Simulation summary

PET-OMat-S (machine-learned potential) predicts that Ba2Pd2Al (space group Fdd2) has a K0 of 39 GPa.
PET-OMat-S (machine-learned potential) predicts that Ti3Ni4Ge4 (space group Immm) has a K0 of 153 GPa.
EAM (force field) gives Co2AgCu (space group P4mm) a K0 of 135 GPa.
SevenNet-0 (machine-learned potential) predicts that VPd2Au (space group P4/mmm) has a K0 of 177 GPa.
PBEsol gives Li3NpS4 (space group C2/c) a K0 of 43 GPa.
MACE-MPA-0+D3(BJ) (machine-learned potential) gives aluminium(II) oxide (space group P4_12_12) a K0 of 105 GPa.
PBEsol predicts that CsGeBiBr6 (space group P312) has a K0 of 11 GPa.
MACE-MPA-0 (machine-learned potential) predicts that CrW3C2N2 (space group P3m1) has a K0 of 407 GPa.
HSE06 predicts that LaRuPb (space group P4/nmm) has a K0 of 66 GPa.
PET-OMat-S (machine-learned potential) gives W2CrMn3 (space group R-3m) a K0 of 247 GPa.
PET-OMat-S (machine-learned potential) predicts that TaVCo4Mo2 (space group P-4m2) has a K0 of 196 GPa.
PET-OMat-S (machine-learned potential) predicts that Nb6IrCo (space group I4/mmm) has a K0 of 188 GPa.
PET-OMat-S (machine-learned potential) gives Sr2Ag2MnO2Se2 (space group I4/mmm) a K0 of 62 GPa.
PBEsol gives InAlPAs (space group P3m1) a K0 of 69 GPa.
SevenNet-l3i5 (machine-learned potential) gives PtPd3Ni4 (space group I4/mmm) a K0 of 182 GPa.
PET-MAD-S 1.6 (machine-learned potential) predicts that SnZn4SeTe4 (space group I4/mmm) has a K0 of 55 GPa.